Calculated properties

In experiments on CuGa0.5Al0.5Se2 (alloy), the band gap is 2.21 eV (single crystal, 10 K, from A exciton series, wavelength-modulated reflectivity). We ran r2SCAN+rVV10 on ordered CuGa<sub>0.5</sub>Al<sub>0.5</sub>Se<sub>2</sub> (space group #121) and found that its theoretical band-gap energy is 0.7 eV.
In experiments on MnF2 (P42/mnm), the formation enthalpy is -803 kJ/mol (298 K). We ran r2SCAN+U on α-PbCl2-type MnF<sub>2</sub> and found that its enthalpy of formation is -2.9 eV per atom.
When WOCl<sub>3</sub> (space group #113) is calculated with r2SCAN+U+rVV10, the V/N is 22 A^3/atom.
When RuIrO<sub>4</sub> (space group #65) is calculated with r²SCAN (remark: the magnetic order is undecided), the largest atom-resolved magnetic moment is 0.42 μB, the saturation magnetisation μ_0M_s is 0.00 T, the magnitude of the spin polarisation P at the Fermi energy is 0.0 % and the energy advantage of parallel spin alignment over the best alternative arrangement is -2.6 meV per magnetic atom.